Computed values

| Compound | Symmetry | System | Functional | Remark | Result | measured |
|---|---|---|---|---|---|---|
| ordered ZnS0.5Te0.5 | R3m, no. 160 | indium-on-zinc substitution (In_Zn) (next to 3 S and 1 Te), 1 in 14 | GGA-PBEsol | doubtful | M_tot per cell 0.926 Bohr magnetons | - |
| FeB-type TiSi | - | (100) face, 12.9 Å film | DFT-LDA | - | E_vac − EF 2.9 eV | - |
| Pd | Fm-3m, no. 225 | (111) face, 13.4 Å film | GGA-PBEsol | - | E_surf 1.8 J m⁻² | Pd (fcc, Fm-3m): mean surface energy = 2.1 J/m² |
| CdZn2Te3 | I-4m2, no. 119 | (100) face, 8.8 Å film | r2SCAN meta-GGA | - | E_surf 0.3 J m⁻² | - |